rev-vdW-DF2 run on solid Cu(C10H11O2)2 (C10H11O2 has SMILES CC(C)c1cccc([O-])c(=O)c1), P21/c molecular crystal with 2 formula units in the primitive unit cell (remark: this method missed its lab check on differences between like compounds; this functional's sublimation energies depend on the pseudopotentials) finished: electronic energy change on sublimation (no vibrational terms) = 174.0 kJ/mol, estimated sublimation enthalpy ΔH_sub at 298 K (static ΔE_sub − 2RT) = 169.0 kJ/mol, cohesive energy of the crystal relative to unrelaxed molecules = 178.1 kJ/mol, energy of the gas-phase optimised molecule relative to the isolated molecule in its crystal conformation = -4.2 kJ/mol
DFT-HSE06 run on diamond cubic Si (Fd-3m), interstitial Ta (remark: a lower state may be missing; a charge may not be stable; this method missed its lab check on levels) finished: ZPL (e⁻ capture at q = +1) = 0.59 eV, relaxation energy for electron capture in charge state +1 = 0.12 eV, average phonon energy for electron capture in charge state +1 = 32 meV, Huang–Rhys factor (lower bound) for electron capture in the +1 charge state = 3.8, classical activation energy for non-radiative electron capture by a centre of charge +1 = 0.45 eV, luminescence peak if a centre of charge +1 captures an electron radiatively = 0.47 eV
DFT-PBEsol run on NiLuP (P63/mmc), crystal structure from r2SCAN finished: a-axis ρ₀λ figure of merit in the constant-mean-free-path approximation = 16.4 ×10⁻¹⁶ Ω m², resistivity–mean free path product for transport along c, constant-λ approximation = 15.8 ×10⁻¹⁶ Ω m², ρ·λ (constant-MFP model, with ρ taken as 3/Tr σ) = 16.2 ×10⁻¹⁶ Ω m²
PW6B95-D3(BJ)//ωB97X-D3(BJ) run on prereaction complex for WCl5(g) + C6H5OH(g) → W(OC6H5)Cl4(g) + HCl(g), doublet; second reactant: a molecular model of a phenolic hydroxyl; surface modeled: an oxidised carbon mask, or a resist (remark: not checked against measurements; strong spin-orbit coupling is left out) finished: relative enthalpy ΔH at 298 K (isolated reactants taken as zero) = -54.6 kJ/mol
LAK on r2SCAN geometries run on non-crystalline In–Ga–Zn oxide with [In]:[Ga]:[Zn] = 2:1:2, O atom (bonded to 1 In, 1 Ga and 1 Zn; 3.48 Å from the defect) at interstitial H (charge -1; as H on metal; nearest metals Zn at 1.6 Å, Ga at 1.8 Å, In at 3.0 Å, Zn at 3.5 Å and In at 3.5 Å) (remark: such values missed their lab check; a learned potential made the glass; usually not the lowest form at this charge; includes a lasting rearrangement of the glass) finished: ¹⁷O quadrupole coupling C_Q (eQV_zz/h) = 2.67 MHz
DFT-HSE06 run on wurtzite AlN (P63mc), vacancy of N, net spin 0 μB at charge +1 and 1 μB at charge 0 (remark: such values missed their lab check) finished: lattice relaxation energy in charge state +1, starting from the relaxed structure of charge state 0 = 0.96 eV, mean number of phonons emitted (Huang–Rhys factor) on relaxing in charge state +1 from the charge 0 geometry = 19, energy of the effective phonon mode at charge +1, 1D configuration coordinate for the +1/0 transition = 45 meV, lattice relaxation energy in charge state 0, starting from the relaxed structure of charge state +1 = 0.91 eV, mean number of phonons emitted (Huang–Rhys factor) on relaxing in charge state 0 from the charge +1 geometry = 17, energy of the effective phonon mode at charge 0, 1D configuration coordinate for the +1/0 transition = 46 meV
transition-state theory on HSE06-D3(BJ)//r2SCAN+rVV10 run on wurtzite CoO(0001) with 5.7 bridging OH per nm² (a model of cobalt's native oxide), bis(ethylcyclopentadienyl)ruthenium adsorbed on a full inhibitor layer of acetic acid (bound by AcOH + OH* → C2H3O2* + H2O; 5.7 per nm²), 1.40 nm² cell, gas at 10 Pa (remark: not checked against measurements; with estimated vibrations) finished: log10 of the equilibrium fractional coverage by the intact molecule at 250 °C, ignoring reactions = -9.0
TASK run on HfO2/SiO2 stack on a (110)-oriented silicon substrate, with SiO2 next to the silicon, interface 3, the second interface of SiO2 with HfO2 (remark: one small model of the interface; the same calculation in HSE06 missed its lab check) finished: VBM of a-SiO2 referenced to the VBM of a-HfO2 = -0.65 eV, conduction band edge offset between amorphous SiO2 and amorphous HfO2 (positive when the SiO2 edge is lower) = -2.53 eV